At the PBEsol level, AlC<sub>5</sub>Co<sub>2</sub>Ti<sub>5</sub> in P4/mmm, #123 shows a ΔH<sub>f</sub> of -0.75 eV/atom. At the r2SCAN level, GeW<sub>6</sub> in P2<sub>1</sub>/m, #11 shows a ΔH<sub>f</sub> of 0.14 eV/atom. At the r2SCAN level, hexagonal ReB2 in P63/mmc shows a ΔH<sub>f</sub> of -0.46 eV/atom. At the rev-vdW-DF2 level, I<sub>2</sub>La<sub>2</sub>S in R-3m, #166 shows a ΔH<sub>f</sub> of -1.83 eV/atom. At the r2SCAN+U level, NbMo2O6 in Pc shows a ΔH<sub>f</sub> of -2.40 eV/atom. According to r2SCAN+U, Fe<sub>3</sub>O<sub>4</sub> in I2<sub>1</sub>2<sub>1</sub>2<sub>1</sub>, #24 has a ΔH<sub>f</sub> of -1.63 eV/atom. In experiments on Fe3O4 (magnetite, α, Fd-3m), the formation enthalpy is -1118.4 kJ/mol (298 K). At the r2SCAN level, N<sub>9</sub>ScTi<sub>9</sub> in P-1, #2 shows a ΔH<sub>f</sub> of -1.90 eV/atom. At the r2SCAN level, AgFNO<sub>3</sub>Rb in Pnn2, #34 shows a ΔH<sub>f</sub> of -1.06 eV/atom. At the r2SCAN+U level, BiCs<sub>2</sub>Cu<sub>3</sub>F<sub>11</sub> in Cm, #8 shows a ΔH<sub>f</sub> of -2.32 eV/atom. At the r2SCAN+rVV10 level, F<sub>2</sub>SeZr in P4/nmm, #129 shows a ΔH<sub>f</sub> of -3.06 eV/atom. At the r2SCAN level, Ca<sub>3</sub>La<sub>2</sub>N<sub>4</sub> in Pnnm, #58 shows a ΔH<sub>f</sub> of -1.12 eV/atom. According to r2SCAN, Sn<sub>2</sub>VW in P-3m1, #164 has a ΔH<sub>f</sub> of 0.02 eV/atom.